compound, space group, method, result
Ca4Pd, Pm-3m, PBEsol, N(E) within ~0.2 eV of EF 0.686 states/eV per atom; G_VRH 14.32 GPa; E_VRH 36.58 GPa; second-order elastic constant C11 54.05 GPa; second-order elastic constant C12 14.05 GPa; second-order elastic constant C44 11.42 GPa
CaHfO3, Cmcm, PBEsol, min. optical phonon freq. at Γ (imag. as negative) 58.15 1/cm